Simulation summary

Calculations on amorphous Si95Ta5 oxide with r2SCAN (remark: a learned potential made the glass) yield a ΔE_form of -2.913 eV/atom.
Calculations on amorphous Si28.3Mg7.5O64.2 with r2SCAN (remark: a learned potential made the glass) yield a ΔE_form of -2.892 eV/atom.
With r2SCAN+D3, we obtain for amorphous gallium-germanium-selenium-sulfur (6 at.% Ga, 38 at.% Ge, 23 at.% Se and 33 at.% S) (remark: a learned potential made the glass) a ΔE_form of -0.258 eV/atom.
With r2SCAN, we obtain for amorphous Si17.6Al9.7Sc5.4Ti3.2O64.2 (remark: a learned potential made the glass) a ΔE_form of -3.081 eV/atom.